Computed values

| formula | space group | case | theory | heat of solution of Ta on Mo's site [eV] | heat of solution of Ta on Mo's site at saturation [eV] | change of volume by one atom of Ta on Mo's site [Å³] |
|---|---|---|---|---|---|---|
| cubic Mo | Im-3m | dilute Ta solute | r²SCAN | -0.60 | -0.02 | 2.0 |